We ran ωB97M-V/C-PCM//B3LYP-D4 on the aqueous cleavage of the Sn-O bond of Sn(OH)3-OZn(OH)(H2O)2 (a cluster model of an oxide of In, Ga, Zn or Sn, such as IGZO or ITO) by HF2⁻ (3 further explicit waters, etchant at 1 mol/L, a path on which the metal first binds the new group) (remark: this method missed its lab check; includes the metal's uptake of water; the metal may hold too few waters; forms with a further bridge, which can be much lower, were left out) and found that its G_rel of the reactant complex (RC) at 25 °C, with the infinitely separated reactants set to zero is -120.9 kJ/mol, its Gibbs free energy change at 25 °C from the separated reactants to transition state 1 (Sn-F bond-forming step) is -84.4 kJ/mol and its Gibbs free energy of the first intermediate (bond intact, new non-water ligand on the metal) relative to the separated reactants at 25 °C is -146.3 kJ/mol.